DFT results

## YIn3N4 [No. 221], neutral indium-on-yttrium antisite (In_Y), 32-atom supercell, elemental reference states
PET-OMAD-S (machine-learned potential) results
defect formation energy: 3.63 eV

## Y2Sc4InN7 [Imm2], neutral In-on-Y antisite (site 2 of 2), 28-atom cell, from the pure elements
PET-OMAD-S (machine-learned potential) results
defect formation energy: 3.97 eV

## ordered Sc1.5In0.5HfN3 [No. 6], neutral hafnium vacancy (V_Hf) (site 2 of 2), 24-atom supercell, elemental reference states
r²SCAN results
defect formation energy: 3.56 eV

## HgNO3I [No. 62], neutral copper interstitial defect (Cu_i), 48-atom supercell, elemental reference states
r2SCAN+D3(BJ) results
defect formation energy: 1.29 eV